First-principles data

Crystal  System  Theory  Mean Sn-O bond length [Å]  Mean Sn-N bond length [Å]  Shortest intermolecular O-H contact [Å]  Shortest intermolecular C-H contact [Å]  Shortest intermolecular H-H contact [Å]  Shortest intermolecular Sn-C contact [Å]
solid Sn(C10H20NO3)(OtBu) (C10H20NO3 has SMILES CC(C)([O-])CN(CC[O-])CC(C)(C)[O-])  molecular crystal, space group P21/c, 8 formula units per primitive cell  rev-vdW-DF2  2.020  2.341  2.34  2.69  2.17  3.83